Ca substituting for W (CaW) in W2N (ditungsten nitride) (space group I41/amd) was studied in r2SCAN, where its net Bader charge of calcium equals 1.20 e, its atomic magnetic moment of calcium equals 0 μB, its relaxation volume equals 6.9 Å3 and its shortest calcium-nitrogen distance equals 2.24 angstrom. one Ca atom on suspended single-layer 1H-MoSe2 with two adjacent Se2 double vacancies, each an empty column (in its adsorbed configuration) was studied in r²SCAN+rVV10, where its Ca Bader charge equals 1.48 e, its Ca magnetic moment (Hirshfeld) equals 0.00 μB, its total spin magnetic moment equals 0.0 μB, its distance of closest approach between Ca and Se atoms equals 2.75 angstrom and its distance of closest approach between Ca and Mo atoms equals 3.12 angstrom.